Computed values

We ran DFT (r2SCAN) on an O atom (bonded to 4 In; 2.81 Å from the defect) at interstitial H (charge +1; as a hydroxyl; nearest metals In at 2.6 Å, Zn at 2.6 Å, In at 2.7 Å, In at 2.9 Å and In at 3.0 Å) in amorphous InZnO_x (In/Zn = 1/1) (remark: such values missed their lab check; a learned potential made the glass; includes a lasting rearrangement of the glass) and found that its electric quadrupole coupling constant C_Q of the O-17 nucleus is 3.07 MHz and its asymmetry ηQ of the quadrupole coupling tensor is 0.23. When the reaction Mg* + F* + HI(g) → MgI* + HF(g) at a top Mg atom (originally bonded to 5 F) on (110) MgF2 (1.58 nm^2 surface supercell) is calculated with rev-vdW-DF2//r2SCAN+rVV10 (remark: not checked against measurements), the reaction energy of the ligand's uptake is 0.64 eV. We ran B2GP-PLYP-D3(BJ)//ωB97X-D3(BJ) on the InBr + I⁺ + 2e⁻ channel in the electron ionization of gas-phase InBrI (remark: not checked against measurements) and found that its 0 K thermochemical limit for the reaction is 11.16 eV. We ran DD-RSH-CAM + a hydrogenic model with r2SCAN's band mass on Hf incorporated on the In sublattice (HfIn) in cubic InP [F-43m] (remark: spin-orbit coupling matters here, and is left out; less sure for a partly filled d or f shell; this method missed its lab check) and found that its charge-state transition level (+/0) referenced to the VBM is 1.45 eV and its charge-state transition level (+/0) under the CBM is 0.00 eV. We ran r2SCAN (VASP) on Si_C at a triple Shockley stacking fault (3SSF) of type (5,3) on (0001) in hexagonal CSi [P6_3mc] (4H polytype, Zhdanov notation read towards the Si face, charge state 0) (remark: not checked against measurements) and found that its segregation energy at the site closest to the fault plane (relative to the bulk cubic site, negative if bound) is 0.006 eV. When single Ag adatom on a free-standing pristine 1T-HfSe2 monolayer is calculated with RPBE on r2SCAN+rVV10 geometries (remark: the same calculation in r2SCAN+rVV10 missed its lab check; may not be converged), the ΔETS for atom permeation, referenced to the gas-phase atom is 1.66 eV. We ran ωB97X-D3(BJ) on gaseous ZnH⁻ (singlet, anion of: zinc monohydride) and found that its zero-point energy correction is 0.061 eV and its harmonic vibrational frequency is 986 cm-1. When a near-interface dangling-bond defect on a Si atom bonded to three C atoms, in SiO2 on the polar (0001)/(000-1) surfaces of 4H-SiC (0.8 Å into the 4H-SiC from interface 1, the Si face, (0001), of 4H-SiC against SiO2, total charge 0, reaction: Si• + H2 → Si-H + H) is calculated with r2SCAN+rVV10 (remark: one path at one site in one model; the released atom ends up bonded, not free; the same calculation in HSE06 missed its lab check), the energy barrier from the initial state to the transition state is 0.87 eV, the barrier height for the reverse reaction is 2.06 eV and the ΔE_rxn is -1.19 eV. We ran r2SCAN+rVV10 on the etch step (*Si)3SiF + HF(g) + H2O(g) → (*Si)2SiF2 + *SiH + H2O(g) (HF breaking the Si-Si back bond, with H2O as the proton's relay) on Si(111):H with one H per top Si (1.15 nm^2 surface supercell) (remark: not checked against measurements; other bonds change too) and found that its energy change of reaction, separated reactants to products after desorption is -0.63 eV, its E(adsorbed products) − E(separated reactants) is -0.84 eV and its energy of the desorbed gaseous product relative to its adsorbed state is 0.21 eV. We ran DFT (r2SCAN) on an O atom (bonded to 3 In; 3.06 Å from the defect) at an O vacancy (charge 0; the missing O was bonded to 1 In and 2 Ga; nearest metals Ga at 1.6 Å, Ga at 1.9 Å, In at 2.0 Å, Ga at 3.2 Å and In at 3.2 Å) in amorphous InGaO_x (In/Ga = 3/1) (remark: not checked against measurements; a learned potential made the glass; with the core hole its sign may differ) and found that its initial-state O 1s core-level binding energy shift relative to the O average in the defect-free film is -0.70 eV and its initial-state ΔBE(O 1s) vs. the same atom without the defect is -0.01 eV. When CHCC* → CH* + C2* on Co/Si-terminated CoSi(100) is calculated with optB88-vdW//rev-vdW-DF2 (remark: the same calculation in rev-vdW-DF2 missed its lab check), the reaction barrier measured from the adsorbed reactant is 1.65 eV. When the aqueous cleavage of the Sn-O bond of Sn(OH)3-OZn(OH)(H2O)2 (a cluster model of an oxide of In, Ga, Zn or Sn, such as IGZO or ITO) by HF (3 further explicit waters, etchant at 1 mol/L, a path on which the metal first binds the new group) is calculated with LC-ωPBE-D3(BJ)/SMD//B3LYP-D4 (remark: this method missed its lab check; includes the metal's uptake of water; the metal may hold too few waters; forms with a further bridge, which can be much lower, were left out), the G_rel of the product complex (25 °C, reference: infinitely separated reactants) is -94.0 kJ/mol. We ran HSE06 on r2SCAN geometries on Nb-doped InGaZnO4 (R3m, 11.1% of Zn sites substituted, 1.4×10²¹ cm⁻³) (Ga and Zn ordered into separate layers, periodic impurities in the neutral charge state, lattice vectors from r2SCAN before doping, SOC off) (remark: not checked against measurements; its carriers are neither clearly free nor bound) and found that its ΔEV on doping (host-core aligned) is -0.176 eV, its spectral weight PKm(k) of the valence band edge state is 66 %, its niobium character of the valence band edge is 0.3 %, its valence band edge spin splitting (minority minus majority) is 0.006 eV, its CBM energy of the doped crystal relative to the pristine CBM, after alignment at the host cores is -0.138 eV and its unfolded spectral weight of the conduction band minimum is 98 %. We ran optB88-vdW//rev-vdW-DF2 on the reaction Ti(N(CH3)2)Cl* → Ti(N(CH3)2)* + Cl* on N/Ti-terminated TiN(100) (remark: this method puts whole depositions too far uphill) and found that its reaction energy at infinite separation of the adsorbed species is 1.56 eV. When inward diffusion of H at the Si-terminated CoSi2(111) surface (the most weakly bound atom of an adsorbed layer of 10.1 H atoms/nm² (5 per cell), with the others left on the surface, from its most stable site on the surface to that up to 2.58 Å deep) is calculated with BEEF-vdW on rescaled rev-vdW-DF2 geometries (remark: not checked against measurements; the thin clean slab is slightly more stable with its upper planes slid; the saddle leads to a state with another adatom moved), the overall electronic energy barrier (w/o ZPVE) is 1.90 eV. When the etch step (*Ge)Ge(OH)3 + H2O(g) + H2O(g) → *GeH + Ge(OH)4(g) + H2O(g) (H2O breaking the last Ge-Ge back bond, with a second H2O as the proton's relay; once the site has reacted with 2 H2O) on Si0.5Ge0.5(100)-(2×1), with one H on each dimer atom (1.22 nm^2 surface supercell) is calculated with transition-state theory on HSE06-D3(BJ)//r2SCAN+rVV10 (remark: r2SCAN+rVV10 missed its lab check on barriers; a higher saddle may lie on the way; a lower path may exist; one random arrangement of the alloy), the log10 of the rate constant (s⁻¹) from the adsorbed state at 25 °C is -17.7, the log10 of the rate constant (s⁻¹) from the adsorbed state at 250 °C is -5.2 and the log10 of the rate constant (s⁻¹) from the adsorbed state at 600 °C is 1.5. We ran PBE0-D3(BJ)/SMD//B3LYP-D4 on the splitting of the germanium model compound GeH(GeH3)(OH)-GeH3 at the Ge-Ge bond by the OH⁻ anion in water (3 extra explicit H2O, [etchant] = 1 M, associative pathway) (remark: this method missed its lab check) and found that its Gibbs free energy of association of the separated reactants into the reactant complex at 25 °C is 11.8 kJ/mol, its relative Gibbs energy of TS1 (Ge-O bond forming and H transfer, 25 °C, separated reactants taken as zero) is 43.3 kJ/mol, its free energy of intermediate 1 (adduct) at 25 °C with respect to the separated reactants is 38.9 kJ/mol, its Gibbs free energy of TS2 (Ge–Ge bond cleavage) relative to the separated reactants at 25 °C is 74.3 kJ/mol, its Gibbs free energy change at 25 °C from the separated reactants to the second intermediate, with the bond broken and a new group bonded to the central atom is 61.1 kJ/mol and its Gibbs free energy of TS3 (H transfer) relative to the separated reactants at 25 °C is 76.5 kJ/mol. We ran detailed balance with unit sticking on r2SCAN+rVV10//rev-vdW-DF2 on CH3CH2CH2CH3 adsorbed on Co(0001) (remark: the same calculation in rev-vdW-DF2 missed its lab check on binding energies) and found that its log10 of the desorption rate constant in s⁻¹ at 200 °C is 10.0, its log10 of the desorption rate constant in s⁻¹ at 300 °C is 10.9 and its log10 of the desorption rate constant in s⁻¹ at 400 °C is 11.5. We ran rev-vdW-DF2 on CH3CCHC(CH2)O on the Sc/Si-terminated ScSi(010) surface (c < a < b setting) (remark: this method missed its lab check) and found that its formation energy relative to CH4(g), H2O(g) and H2(g) is 3.70 eV. When the dissociation of Al(CH3CH(CH2)CH3)Br2* into Al(CH3CH(CH2)CH3)Br* and Br* on Al-terminated Al3Ta(110) is calculated with harmonic transition-state theory on RPBE//rev-vdW-DF2, the log10(kf/s⁻¹) at 200 °C is 9.9, the log10(kf/s⁻¹) at 300 °C is 10.4, the log10(kf/s⁻¹) at 400 °C is 10.7, the log₁₀(k_−1/s⁻¹), reverse step, per site with θ = 1 for each reacting adsorbate, T = 300 °C is 11.0 and the log10 of the probability of reaction per surface impingement from the gas at 300 °C is -0.2. We ran DFT (r2SCAN) on Si at a substitutional site (SiGe) in diamond-cubic Ge (defect charge 0, -43m point symmetry, lattice constant taken from experiment) and found that its mean Si–Ge distance over 4 neighbors of the defect Si atom in a 64-site cell with one k-point is 2.408 angstrom and its total spin moment m_spin is 0 Bohr magnetons. We ran DFT (PBEsol) on Cd at a substitutional site (CdNi) in fcc Ni (remark: the same calculation in RPBE missed its lab check) and found that its triply degenerate eigenvalue of the elastic dipole tensor (> 0 for dilatation of the crystal) is 11.2 eV. We ran RPBE + harmonic transition-state theory on rescaled rev-vdW-DF2 geometries and vibrations on migration of atomic hydrogen out toward the stepped (321) face of molybdenum (the most weakly bound atom of an adsorbed layer of 14.4 H atoms/nm² (8 per cell), with the others left on the surface, from its most stable site 2.15 to 4.3 Å deep to that up to 2.15 Å deep, no tunneling) (remark: not checked against measurements) and found that its base-10 logarithm of the rate constant in s⁻¹ at 200 °C is 10.5, its base-10 logarithm of the rate constant in s⁻¹ at 300 °C is 11.0 and its base-10 logarithm of the rate constant in s⁻¹ at 400 °C is 11.4. When an O atom (bonded to 1 In and 2 Ga at 1.83 to 2.23 Å) in a-InGaZnO4 at a low density of 4.75 g/cm³ (defect-free quenched configuration #6) is calculated with LAK on r2SCAN geometries (remark: such values missed their lab check; a learned potential made the glass), the electric quadrupole coupling constant C_Q of the O-17 nucleus is 5.14 MHz. We ran DFT (r2SCAN) on rhombohedral Mg-Hg compound Mg3Hg [R32] and found that its a (hexagonal axes) is 8.257 angstrom and its hexagonal lattice constant c is 26.306 angstrom. When Cu at a substitutional site (CuNb) in cubic Nb [Im-3m] is calculated with RPBE (remark: the same calculation in PBEsol missed its lab check), the relaxation volume is -5.3 Å3, the rate of change of formation energy with (110) in-plane biaxial tensile strain is 28 meV/% and the ∂E_form/∂ε for [100] uniaxial loading with free lateral relaxation, tensile strain positive is 16 meV/%. When Er-substituted polar orthorhombic ZrO2 with Er on 6.25% of cation sites and 1.56% of the O sites vacant to compensate it (all stresses relaxed to zero, one SQS model Zr30Er2O63, homogeneous (not domain-wall) switching with polar and spacer layers swapped) is calculated with HSE06 on r2SCAN+rVV10 geometries (remark: 4f levels left out), the theoretical band-gap energy (at the transition state) is 5.2 eV. When a C atom (bonded to 3 H and Al, and to Al of the surface) of intact adsorbed AlMe3 on bare NiAl(110) (coverage 1.08 per nm²) is calculated with PBEsol ΔSCF on r2SCAN+rVV10 geometries (remark: not checked against measurements), the chemical shift of the carbon 1s binding energy relative to carbon bound to 3 H and Al in vapour-phase trimethylaluminium, after adding the work function that the surface has before adsorption is -1.25 eV. When Cu incorporated on the Ga sublattice (CuGa) in wurtzite GaN (charge +1, spin 3/2, about C3v symmetry, nucleus: Ga with 4 N at 1.93 to 1.97 Å, 3.2 Å from the atom with the most spin, mean of 9 alike) is calculated with hybrid DFT (HSE06), the e²qQ/h for ⁶⁹Ga is 10.4 MHz, the asymmetry of the EFG tensor is 0.35, the Voronoi spin population of the atom is 0.000 electrons, the site-projected net spin of s character (PAW sphere) is -0.004 electrons, the p-projected spin magnetization within the atom's PAW sphere is -0.001 electrons and the d-orbital spin population in the atom's PAW sphere is 0.007 electrons. We ran rev-vdW-DF2//r2SCAN+rVV10 on the reaction O-HfCl3* + H2O → O-HfCl2(OH)* + HCl (co-reactant's ligand exchange; following O-H* + HfCl4 → O-HfCl3* + HCl; the grafted Hf is bonded to two O and one OH of the surface) on hydroxylated ZrO2 (monoclinic) (001), 7.5 bridging OH/nm^2 (periodic surface cell, 1.07 nm²) (remark: not checked against measurements; other bonds change too) and found that its energy change on going from the separated reactants to the separated products is -0.03 eV, its reaction energy excluding product desorption (separated reactants to adsorbed products) is -0.54 eV and its energy needed to release the adsorbed product into the gas phase is 0.51 eV. When the reaction Hf(acac)2* + F* + Sn(acac)2(g) → Hf(acac)3* + SnF(acac)(g) at a top Hf atom (originally bonded to already come out onto the surface, 6.3 Å from its site, and has 6 F) on surface-fluorinated monoclinic HfO2(-111) (F coverage: 18.3 atoms/nm²) (rebuilt surface structure, A_cell = 1.31 nm²) is calculated with HSE06-D3(BJ)//r2SCAN+rVV10 (remark: not checked against measurements; crowded by its periodic images; the surface has many rebuilt forms, and lower ones may exist; the surface is metastable, as it has a lower form), the reaction energy of the ligand's uptake is -0.38 eV. We ran DFT (r2SCAN) on an O atom (bonded to 3 In and 1 Ga; 2.97 Å from the defect) at an O vacancy holding one H (charge -1; as H on metal; the missing O was bonded to 3 In; nearest metals In at 1.5 Å, In at 2.2 Å, Ga at 2.5 Å, In at 2.7 Å and In at 3.5 Å) in amorphous In-Ga-Zn-O (In:Ga:Zn = 3:1:2) (remark: such values missed their lab check; a learned potential made the glass; it may ionize in a larger cell; metals trap two of the electrons, and in HSE06 such forms are almost never as stable as charge +1; includes a lasting rearrangement of the glass) and found that its electric quadrupole coupling constant C_Q of the O-17 nucleus is 2.63 MHz and its asymmetry ηQ of the quadrupole coupling tensor is 0.33.